With HSE06 + SOC, we obtain for free holes in AgZnGaSe$_{3}$ (space group Cm, #8) a Seebeck coefficient α for a doping density of 1e+18/cm³ at 900 K of 664 μV/K, a Seebeck coefficient α for a doping density of 1e+19/cm³ at 900 K of 473 μV/K, a Seebeck coefficient α for a doping density of 1e+20/cm³ at 900 K of 276 μV/K and a Seebeck coefficient α for a doping density of 1e+21/cm³ at 900 K of 91 μV/K.
Calculations on free holes in MgCdSn$_{2}$As$_{4}$ (space group I$\bar{4}$, #82) with r2SCAN + SOC (remark: The undoped crystal's own electrons and holes change the coefficient by 10 μV/K or more up to 10¹⁸ per cm³ at 600 K and up to 10¹⁹ at 900 K, and the second set's often at heavier doping and lower temperature too. Those values, of which some even have their sign reversed, hang on the gap, and on giving electrons and holes the same relaxation time. r2SCAN usually makes a gap too narrow. HSE06 gives these bands a gap of 0.80 eV) yield a Seebeck coefficient α for a doping density of 1e+18/cm³ at 900 K of -10 μV/K, a Seebeck coefficient α for a doping density of 1e+19/cm³ at 900 K of 432 μV/K, a Seebeck coefficient α for a doping density of 1e+20/cm³ at 900 K of 272 μV/K and a Seebeck coefficient α for a doping density of 1e+21/cm³ at 900 K of 121 μV/K.
With HSE06 + SOC, we obtain for free holes in α-zinc dichloride a Seebeck coefficient α for a doping density of 1e+18/cm³ at 900 K of 823 μV/K, a Seebeck coefficient α for a doping density of 1e+19/cm³ at 900 K of 624 μV/K, a Seebeck coefficient α for a doping density of 1e+20/cm³ at 900 K of 427 μV/K and a Seebeck coefficient α for a doping density of 1e+21/cm³ at 900 K of 234 μV/K.
With hybrid DFT (HSE06), we obtain for free carriers (electrons) in half-Heusler DyNiBi a Seebeck coefficient α for a doping density of 1e+18/cm³ at 900 K of 30 μV/K, a Seebeck coefficient α for a doping density of 1e+19/cm³ at 900 K of -38 μV/K, a Seebeck coefficient α for a doping density of 1e+20/cm³ at 900 K of -257 μV/K and a Seebeck coefficient α for a doping density of 1e+21/cm³ at 900 K of -118 μV/K.
With HSE06 + SOC, we obtain for free holes in BaMgSiO$_{4}$ (barium magnesium orthosilicate) (space group P6$_{3}$, #173) (remark: The holes are so heavy that they may hop rather than move in bands, which the calculation assumes) a Seebeck coefficient α for a doping density of 1e+18/cm³ at 900 K of 878 μV/K, a Seebeck coefficient α for a doping density of 1e+19/cm³ at 900 K of 679 μV/K, a Seebeck coefficient α for a doping density of 1e+20/cm³ at 900 K of 481 μV/K and a Seebeck coefficient α for a doping density of 1e+21/cm³ at 900 K of 284 μV/K.
With r2SCAN + SOC, we obtain for free holes in Ba$_{3}$Ga$_{2}$Sb$_{4}$ (space group C2/m, #12) (remark: The undoped crystal's own electrons and holes change the coefficient by 10 μV/K or more up to 10²⁰ per cm³ at 300 K, up to 10²¹ at 600 K and up to 10²¹ at 900 K, and the second set's often at heavier doping and lower temperature too. Those values, of which some even have their sign reversed, hang on the overlap, and on giving electrons and holes the same relaxation time. r2SCAN can close a real gap. HSE06 gives these bands no gap) a Seebeck coefficient α for a doping density of 1e+18/cm³ at 900 K of 2 μV/K, a Seebeck coefficient α for a doping density of 1e+19/cm³ at 900 K of 3 μV/K, a Seebeck coefficient α for a doping density of 1e+20/cm³ at 900 K of 8 μV/K and a Seebeck coefficient α for a doping density of 1e+21/cm³ at 900 K of 40 μV/K.
Calculations on electrons in BaMg2Si2 (space group I4/mmm) with r2SCAN + SOC (remark: The undoped crystal's own electrons and holes change the coefficient by 10 μV/K or more up to 10²¹ per cm³ at 300 K, up to 10²¹ at 600 K and up to 10²¹ at 900 K, and the second set's often at heavier doping and lower temperature too. Those values, of which some even have their sign reversed, hang on the overlap, and on giving electrons and holes the same relaxation time. r2SCAN can close a real gap. HSE06 gives these bands no gap) yield a Seebeck coefficient α for a doping density of 1e+18/cm³ at 900 K of -11 μV/K, a Seebeck coefficient α for a doping density of 1e+19/cm³ at 900 K of -11 μV/K, a Seebeck coefficient α for a doping density of 1e+20/cm³ at 900 K of -16 μV/K and a Seebeck coefficient α for a doping density of 1e+21/cm³ at 900 K of -58 μV/K.
With r2SCAN + SOC, we obtain for electrons in PrBi (space group Fm-3m) (remark: The undoped crystal's own electrons and holes change the coefficient by 10 μV/K or more up to 10²¹ per cm³ at 300 K, up to 10²¹ at 600 K and up to 10²¹ at 900 K, and the second set's often at heavier doping and lower temperature too. Those values hang on the overlap, and on giving electrons and holes the same relaxation time. r2SCAN can close a real gap. In the DFT code and without spin-orbit coupling, HSE06 gives these bands no gap) a Seebeck coefficient α for a doping density of 1e+18/cm³ at 900 K of -27 μV/K, a Seebeck coefficient α for a doping density of 1e+19/cm³ at 900 K of -27 μV/K, a Seebeck coefficient α for a doping density of 1e+20/cm³ at 900 K of -29 μV/K and a Seebeck coefficient α for a doping density of 1e+21/cm³ at 900 K of -36 μV/K.
Calculations on free carriers (electrons) in Y$_{2}$GeO$_{5}$ (yttrium oxyorthogermanate) (space group Pnma, #62) with r2SCAN + SOC yield a Seebeck coefficient α for a doping density of 1e+18/cm³ at 900 K of -546 μV/K, a Seebeck coefficient α for a doping density of 1e+19/cm³ at 900 K of -349 μV/K and a Seebeck coefficient α for a doping density of 1e+20/cm³ at 900 K of -167 μV/K.
Calculations on holes in SrHf(AsO4)2 (space group C2/m) with HSE06 + SOC yield a Seebeck coefficient α for a doping density of 1e+18/cm³ at 900 K of 825 μV/K, a Seebeck coefficient α for a doping density of 1e+19/cm³ at 900 K of 627 μV/K, a Seebeck coefficient α for a doping density of 1e+20/cm³ at 900 K of 428 μV/K and a Seebeck coefficient α for a doping density of 1e+21/cm³ at 900 K of 228 μV/K.
Calculations on free holes in Ba$_{2}$CdAs$_{2}$ (space group Cmc2$_{1}$, #36) with HSE06 + SOC yield a Seebeck coefficient α for a doping density of 1e+18/cm³ at 900 K of 610 μV/K, a Seebeck coefficient α for a doping density of 1e+19/cm³ at 900 K of 424 μV/K, a Seebeck coefficient α for a doping density of 1e+20/cm³ at 900 K of 241 μV/K and a Seebeck coefficient α for a doping density of 1e+21/cm³ at 900 K of 100 μV/K.
Calculations on free holes in SrBiO$_{2}$(NO$_{3}$) (space group Cm, #8) with HSE06 + SOC yield a Seebeck coefficient α for a doping density of 1e+18/cm³ at 900 K of 730 μV/K, a Seebeck coefficient α for a doping density of 1e+19/cm³ at 900 K of 532 μV/K, a Seebeck coefficient α for a doping density of 1e+20/cm³ at 900 K of 334 μV/K and a Seebeck coefficient α for a doping density of 1e+21/cm³ at 900 K of 146 μV/K.
With hybrid DFT (HSE06), we obtain for free holes in Sm$_{3}$AuO$_{6}$ (space group P$\bar{1}$, #2) a Seebeck coefficient α for a doping density of 1e+18/cm³ at 900 K of 811 μV/K, a Seebeck coefficient α for a doping density of 1e+19/cm³ at 900 K of 613 μV/K, a Seebeck coefficient α for a doping density of 1e+20/cm³ at 900 K of 415 μV/K and a Seebeck coefficient α for a doping density of 1e+21/cm³ at 900 K of 224 μV/K.
With r2SCAN + SOC, we obtain for free holes in CaCN$_{2}$ (calcium cyanamide) (space group R$\bar{3}$m, #166) a Seebeck coefficient α for a doping density of 1e+18/cm³ at 900 K of 733 μV/K, a Seebeck coefficient α for a doping density of 1e+19/cm³ at 900 K of 535 μV/K, a Seebeck coefficient α for a doping density of 1e+20/cm³ at 900 K of 339 μV/K and a Seebeck coefficient α for a doping density of 1e+21/cm³ at 900 K of 161 μV/K.
Calculations on free holes in ordered ZrSe$_{0.5}$S$_{1.5}$ (space group C2/m, #12) with HSE06 + SOC yield a Seebeck coefficient α for a doping density of 1e+18/cm³ at 900 K of 667 μV/K, a Seebeck coefficient α for a doping density of 1e+19/cm³ at 900 K of 480 μV/K, a Seebeck coefficient α for a doping density of 1e+20/cm³ at 900 K of 288 μV/K and a Seebeck coefficient α for a doping density of 1e+21/cm³ at 900 K of 117 μV/K.
Calculations on free holes in Ca$_{2}$BN$_{2}$H (space group Pnma, #62) with r2SCAN + SOC yield a Seebeck coefficient α for a doping density of 1e+18/cm³ at 900 K of 750 μV/K, a Seebeck coefficient α for a doping density of 1e+19/cm³ at 900 K of 552 μV/K, a Seebeck coefficient α for a doping density of 1e+20/cm³ at 900 K of 356 μV/K and a Seebeck coefficient α for a doping density of 1e+21/cm³ at 900 K of 176 μV/K.